Formula & Symmetry & Case & Theory & Remark & Result \\
\hline
SnMnF$_6$ & No. 225 & - & PBEsol+U & not the ground state & maximum spin magnetic moment on a single atom 4.599 μB \\
ZnMgSSe & No. 160 & +3% biaxial strain in the (10-10) plane & DFT (r2SCAN) & - & cell volume per atom 23.5 Å³ per atom \\
OsNbP & No. 216 & - & DFT-LDA & doubtful: the gap is so narrow that the bands may be crossed or inverted & calculated bandgap 0.06 eV \\
PdBaSb & No. 187 & - & AM05 & - & calculated bandgap 0.00 eV \\
stannite ZnCu$_2$SiTe$_4$ & No. 121 & - & PET-OMat-S (machine-learned potential) & - & cell volume per atom 27.3 Å³ per atom \\
HfZrTiS6 & P3m1 & - & rVV10 & - & cell volume per atom 21.8 Å³ per atom \\
ordered Ga$_{0.5}$Al$_{0.5}$Te & No. 62 & - & DFT (PBEsol) & - & cell volume per atom 28.2 Å³ per atom \\
K2CdO2 & I4/mmm & - & HSE06+BSE & - & exciton binding energy (lowest direct state) 1.380 eV; first bright exciton energy E$_X$ 2.323 eV \\
KZn2AlO4 & I-42m & - & DFT (PBEsol) & - & cell volume per atom 12.3 Å³ per atom \\
Sr2IrPtN2 & Pmmm & - & hybrid DFT (HSE06) & doubtful: it includes the strain energy of another functional's geometry & heat of formation -0.62 eV/atom \\
InCo$_2$Ti & No. 225 & on the lattice of HfCo2In & SevenNet-l3i5 (machine-learned potential) & - & lowest zone-center optical phonon frequency (negative if imaginary) 89.59 cm^-1 \\
InAl$_2$Co$_4$Mn & No. 47 & - & AM05 & doubtful: it includes the strain energy of another functional's geometry & heat of formation -0.23 eV/atom \\
ZrTeSe$_2$S$_2$ & No. 2 & - & rVV10 & - & conduction-band effective mass 0.14 m₀ \\
SnZn$_5$Si & No. 123 & - & DFT (r2SCAN) & - & heat of formation 0.21 eV/atom \\
Rh$_3$ZrB & No. 221 & - & rSCAN & - & cell volume per atom 14.0 Å³ per atom \\
lithium stannate & No. 65 & - & WC & - & lowest zone-center optical phonon frequency (negative if imaginary) 206.2 cm^-1 \\
Al$_2$In$_2$PSb$_3$ & No. 115 & - & DFT-LDA & - & lowest zone-center optical phonon frequency (negative if imaginary) 45.75 cm^-1 \\
CuPt$_2$Sc & No. 139 & - & DFT (PBEsol) & - & cell volume per atom 14.9 Å³ per atom \\
α-germanium monotelluride & No. 160 & +1.5% shear strain between [0001] and [1-100] & DFT (r2SCAN) & - & strain energy E$_s$ 0.523 meV per atom; τ 0.385 GPa \\
Au$_2$BaO$_4$ & No. 88 & - & DFT (PBEsol) & without LO-TO splitting & highest phonon wavenumber at q = 0 (without LO–TO splitting) 619 cm^-1 \\
NbLaBa$_2$O$_6$ & No. 12 & - & r²SCAN+D3(BJ)-ATM & - & heat of formation -3.33 eV/atom \\
Zr$_2$LiNa$_3$Se$_6$ & No. 12 & - & DFT (r2SCAN) & - & hole effective mass m$_h$* harmonically averaged over directions 0.512 m₀; frequency of the highest optical mode at Γ in the computed cell 295.2 cm^-1; excess enthalpy over a mechanical mixture of C2/m Na$_2$ZrSe$_3$ and C2/m Li$_2$ZrSe$_3$ 6.953 meV per atom \\
Ag$_2$B$_2$STe$_2$Se & No. 5 & - & DFT (r2SCAN) & - & ε$_s$ 11.9 \\
GaInSbAs & No. 26 & - & DFT (r2SCAN) & without LO-TO splitting & highest phonon wavenumber at q = 0 (without LO–TO splitting) 228 cm^-1 \\